Calculated properties

Q: What does r2SCAN give for copper on the cobalt site (Cu_{Co}) in cubic TiIrCo4 (space group F-43m, #216) (1 in 16) (remark: doubtful)?
A: The D(E) averaged from about 0.4 eV below to about 0.4 eV above EF is 0.943 states/eV per atom, the spin polarization near EF is -46.27 %, the total magnetic moment per cell is 26.02 μB and the largest atomic spin magnetic moment is 1.901 μB.

Task: estimate the PBEsol result for the neutral argon interstitial (Ar_{i}) in orthorhombic Sr2Rh5Zn5 (space group Pmmm, #47) (24-atom cell).
Answer: D(E) averaged from about 0.4 eV below to about 0.4 eV above EF 0.625 states/eV per atom